{"formula": "4-layer stack of InSe in AbbA BccB CbbC BccB stacking", "case": "sites labeled bottom to top, uppercase for anions and lowercase for cations", "xc": "rev-vdW-DF2 with spin-orbit coupling", "remark": "not checked against measurements", "wavefunction weight on layer 1 from the bottom at the conduction band edge Ec [%]": 23, "wavefunction weight on layer 2 from the bottom at the conduction band edge Ec [%]": 28, "wavefunction weight on layer 3 from the bottom at the conduction band edge Ec [%]": 27, "wavefunction weight on layer 4 from the bottom at the conduction band edge Ec [%]": 23}
{"formula": "AbA-BcB-AbA-BcB-stacked 4-layer WSe2", "case": "sites labeled bottom to top, uppercase for anions and lowercase for cations", "xc": "rev-vdW-DF2 with spin-orbit coupling", "remark": "not checked against measurements", "wavefunction weight on layer 1 from the bottom at the conduction band edge Ec [%]": 16, "wavefunction weight on layer 2 from the bottom at the conduction band edge Ec [%]": 29, "wavefunction weight on layer 3 from the bottom at the conduction band edge Ec [%]": 41, "wavefunction weight on layer 4 from the bottom at the conduction band edge Ec [%]": 14}